Calculations on marcasite-type ruthenium ditelluride (space group Pnnm) (absolute temperature 600 K) with r2SCAN meta-GGA yield a frequency below which phonons contribute 50% of κ_L of 80 cm-1 and a frequency below which phonons contribute 90% of κ_L of 148 cm-1.

Calculations on AlGeO3 (space group P-31m) (absolute temperature 300 K) with r2SCAN meta-GGA yield a frequency below which phonons contribute 50% of κ_L of 79 cm-1 and a frequency below which phonons contribute 90% of κ_L of 193 cm-1.

Calculations on Ba2CaCu2O6Zn (space group P4/mmm) (absolute temperature 300 K) with r2SCAN meta-GGA yield a frequency below which phonons contribute 50% of κ_L of 71 cm-1 and a frequency below which phonons contribute 90% of κ_L of 299 cm-1.

Calculations on scandium arsenate (space group Cmcm) (absolute temperature 300 K) with r2SCAN meta-GGA yield a frequency below which phonons contribute 50% of κ_L of 80 cm-1 and a frequency below which phonons contribute 90% of κ_L of 242 cm-1.